When Cd substituting for In (site 8 of 8) in In8PAs6Sb in Cm (1 in 16) is calculated with SCAN+rVV10, the calculated electronic gap between occupied and empty levels is 0.000 eV.
When As substituting for Te in Hg3Se2Te in Pmm2 (1 in 4) is calculated with mBEEF, the calculated electronic gap between occupied and empty levels is 0.000 eV.
We ran HSE on Ti substituting for Al in Ga3AlP3Sb in Amm2 (1 in 4) and found that its calculated electronic gap between occupied and empty levels is 0.976 eV, its net μ_spin per cell is 1 μ_B and its maximum atom-resolved spin moment is 0.827 μ_B.
When Ta_Nb in Nb2Ga3Al3 intermetallic in P-4m2 (1 in every 8 substituted) is calculated with HSEsol, the calculated electronic gap between occupied and empty levels is 0.000 eV.
We ran GGA-PBEsol on In5Al2Sb7 (indium aluminum antimonide) in Imm2 and found that its calculated electronic gap between occupied and empty levels is 0.071 eV.
When a neutral Zr-on-Ti antisite in a sheet of ZrTi3Te8 (36-atom cell) is calculated with r²SCAN, the calculated electronic gap between occupied and empty levels is 0.000 eV.
We ran LDA on Zn_Ga (site 1 of 3) in In2Ga5Sb7 (indium gallium antimonide) in I-4m2 (1 in every 10 substituted) and found that its calculated electronic gap between occupied and empty levels is 0.000 eV.
We ran HSE on CuHgF5 (copper mercury fluoride) in C2/m and found that its calculated electronic gap between occupied and empty levels is 2.362 eV and its maximum atom-resolved spin moment is 1.285 μ_B.
When Cl_O (next to 1 Ni and 3 Sc) in CaSc4NiO8 (calcium scandium nickel oxide) in R3m (1 in every 16 substituted) is calculated with vdW-DF-cx, the calculated electronic gap between occupied and empty levels is 0.000 eV.
We ran WC on Sr3SiCl2 in C2/m and found that its calculated electronic gap between occupied and empty levels is 0.117 eV.
When Pb_Sn× in Pb3Sn2SSe4 in I4/mmm (30-atom supercell) is calculated with vdW-DF-cx (remark: doubtful: the cells may differ in a second way, such as a distortion that only some of them made, so their differences needn't come from the stated change), the calculated electronic gap between occupied and empty levels is 0.180 eV.
When N_S (next to 3 Mo) in WMoS2Te2 in R3m (1 in every 8 substituted) is calculated with rVV10 (remark: doubtful: the moment doesn't fit the electron count, so bands are partly filled on this k-mesh), the calculated electronic gap between occupied and empty levels is 0.000 eV.